DFT results

[r2SCAN meta-GGA] monoclinic EuSnF₇ (space group P2₁/c, monoclinic): shortest Sn–F distance = 1.97 angstrom, shortest Eu–F distance = 2.23 angstrom
[r2SCAN meta-GGA] rhombohedral YCo₂Ni (space group R3̄m, rhombohedral): nearest-neighbour Co–Co distance = 2.44 angstrom, shortest Co–Ni distance = 2.46 angstrom, shortest Y–Ni distance = 2.82 angstrom, shortest Y–Co distance = 2.86 angstrom
[r2SCAN+rVV10] Ag2SbSe3 (space group Cmc21): shortest Sb–Se distance = 2.56 angstrom, shortest Ag–Se distance = 2.59 angstrom
[r2SCAN meta-GGA] monoclinic NaGaTeO₅ (space group C2/c, monoclinic): energy separation between the two highest valence bands = 0.24 eV